First-principles data

crystal, symmetry, case, method, result
K2BaCdP2 (potassium barium cadmium phosphide), "Pmc21, No. 26", -, hybrid DFT (HSE06), computed direct gap Eg^dir 1.11 eV
Pd3AgBi intermetallic, "P21/m, No. 11", (10-3) face, r2SCAN+rVV10, work function 4.66 eV
V6Fe7 intermetallic, "R-3m, No. 166", -, DFT (r2SCAN), highest magnetic moment on any atom 2.28 Bohr magnetons; magnetization 0.57 T; modulus of the electron spin polarization P(EF) 24 %; energy of the lowest non-ferromagnetic order relative to the ferromagnetic state -13 meV per magnetic atom
VRh intermetallic, "Cmmm, No. 65", -, DFT (r2SCAN), heat of formation -0.44 eV/atom